First-principles data

[band alignment (HSE06, as a correction to r²SCAN+rVV10)] rhombohedral thallium terbium selenide TlTbSe2 (R-3m, #166), (10-14) surface, against: GaAs (remark: 4f levels left out): conduction-band discontinuity ΔE_C with respect to GaAs (HSE06 hybrid functional) = 1.29 eV, valence-band discontinuity ΔE_v seen by holes from GaAs (HSE06 hybrid functional) = -1.00 eV, lowest carrier injection barrier from GaAs calculated with the HSE06 hybrid functional = -1.00 eV